Calculated properties

At the r2SCAN+SOC level, a (11-20) slab of trigonal Hf3TiP4 (P3m1) (film thickness 3.6 Å) shows a near-Fermi-level density of states (DOS, window half-width ≈ 0.2 eV) of 0.433 states/eV per atom. At the r2SCAN+rVV10 level, the (101) surface of Nb5Cr4Fe (P4/mmm) (12.0 Å film) shows a surface energy σ of 2.8 J/m2. At the TM level, MgScCrS4 (Imma) shows a calculated largest Eg near the Fermi energy of 1.188 eV and a calculated energy gap between occupied and unoccupied states of 1.188 eV. According to r2SCAN+rVV10, monoclinic Pb2Ti3O8 (C2/m) has a volume of 14 Å³/atom.